- In-Ga-Zn oxide (amorphous, 3:2:1 metal atomic ratio), O atom (neighbours Ga at 1.84 Å (which has 5 O), Ga at 1.87 Å (5 O), Zn at 1.94 Å (5 O); 2.4 Å from the defect) at interstitial H (charge -1; as H on metal; nearest metals In at 1.8 Å, Ga at 2.5 Å, Zn at 2.7 Å, In at 3.0 Å and Ga at 3.1 Å): LAK ΔSCF on r2SCAN geometries (remark: not checked against measurements; a learned potential made the glass; usually not the lowest form at this charge; without the cell's charged background, about 0.2 eV higher per unit of positive charge) O 1s core-level binding energy shift relative to the O average in the defect-free film -0.50 eV